| Crystal | Symmetry | Case | Theory | Remark | Largest single-site spin moment (m<sub>max</sub>) [μB] |
|---|---|---|---|---|---|
| Li4CaSb2 | R-3m | Mn substituting for Li (11-fold site), 1 in 28 | SCAN0 | - | 4.414 |
| gadolinium pyrogermanate | C2/m | neutral missing germanium atom (V<sub>Ge</sub>), 33-atom supercell | GGA-PBEsol | - | 6.846 |
| Sn<sub>3</sub>V<sub>2</sub>Se<sub>10</sub> | C2/m | - | HSE12s | - | 1.883 |
| rhombohedral KNbO3 | R3m | Ta substituting for K, 1 in 7 | r²SCAN | doubtful: differences from other cells or methods may come from unequal k-meshes, smearings or other settings | 0.353 |
| ilmenite nickel titanate(11-20) surface | - | 10.0-Å-thick slab | GGA-PBEsol | not the ground state | 1.519 |
| NbMo<sub>2</sub>VSe<sub>8</sub> | P-6m2 | phosphorus on the selenium site (P<sub>Se</sub>) (site 4 of 4), 1-in-24 replacement | HSE06+D3(BJ) | - | 1.194 |
| NpO2F2 | R-3m | sheet, 2 layers | r2SCAN+rVV10 | - | 1.108 |
| MnTlAsI<sub>6</sub>(11-20) surface | P312 | 3.7-Å-thick slab | HSE | - | 4.478 |